Within ωB97M-V//ωB97X-D3(BJ), the gas-phase dissociation ZrCl4(NMe3)⁻ → ZrCl3(NMe3) + Cl⁻ (remark: not checked against measurements) is found to have an energy of dissociation at 0 K of 2.40 eV.

MoO(NH)(OH)Cl2* dissociation to MoO(NH)(OH)Cl* and Cl* on the Mo/N termination of β-Mo2N(001) was studied in optB88-vdW//rev-vdW-DF2 (remark: the same calculation in rev-vdW-DF2 missed its lab check), where its barrier height from the adsorbed reactant to the transition state equals 0.05 eV.

Within r²SCAN, Si-site Mg in 4H-CSi in #186 (4H polytype, charge -2, C3v symmetry, local vibrational mode: the 2nd highest of 4, mostly of atoms other than the defect's Mg, 2-fold degenerate, in a phonon gap) (remark: its lab check passed, but had no case like this) is found to have a harmonic frequency of 706 cm-1, a harmonic vibrational wavenumber (fewer displacements, as in the comparison of functionals) of 708 cm-1 and an ω_harm (²⁶Mg substituted for ²⁴Mg at the defect Mg) of 705 cm-1.

Zn-site vanadium in zincite (OZn) (defects of charge +3 at 1 × 10²⁰ cm⁻³, no scattering by free electrons or holes) was studied in PBEsol (partly with r²SCAN force constants) + T-matrix and Boltzmann transport (remark: the same calculation in r2SCAN missed its lab check on dopants that give free carriers; the longest shear waves are probably too slow), where its mean phonon-defect scattering rate at 0.5 THz (mass perturbation only) equals 0.00061 ns⁻¹ and its mean phonon-defect scattering rate at 1 THz (mass perturbation only) equals 0.0093 ns⁻¹.

the gas-phase ion-pair formation e⁻ + ZnMe(O2CH) → ZnMe⁺ + O2CH⁻ + e⁻ was studied in r²SCAN-D4//ωB97X-D3(BJ) (remark: not checked against measurements), where its 0 K thermochemical threshold energy equals 8.56 eV.

The As primary knock-on atom (PKA) in AsGa in #216 (144-atom simulation box at 0 K, 4 bonded Ga neighbours, impulse along [0.75 0.4 1] at 54° to the direction towards one of them, As atom 3.8 Å forward along the recoil axis and 1.3 Å off it) was studied in r²SCAN molecular dynamics, where its maximum displacement of the primary knock-on atom after a recoil of 15.7 eV equals 5.29 Å and its maximum displacement of the primary knock-on atom after a recoil of 17.2 eV equals 5.81 Å.

Within HSE06-D3//r²SCAN+rVV10, AlCl3 on the bare dimer-reconstructed (100) surface of diamond, (2×1) with symmetric dimers (molecular adsorption, coverage 0.99 nm⁻²) (remark: the same calculation in r2SCAN+rVV10 missed its lab check; partly dissociated, with a bond stretched by over 18%; counts from the monomer, though the vapour can be largely dimers) is found to have a binding energy to the surface (negative if bound) of -2.45 eV.

Within r²SCAN, an O atom (bonded to 2 In and 1 Zn; 3.39 Å from the defect) at interstitial H (charge -1; as H on metal; nearest metals In at 2.0 Å, In at 2.0 Å, In at 2.3 Å, Zn at 3.0 Å and Zn at 3.0 Å) in amorphous multicomponent oxide with In, Ga and Zn cations in a mole ratio of 4:2:3 (remark: such values missed their lab check; a learned potential made the glass; usually not the lowest form at this charge; includes a lasting rearrangement of the glass) is found to have a NQCC C_Q for ¹⁷O of 5.77 MHz and a quadrupolar asymmetry parameter ηQ of 0.34.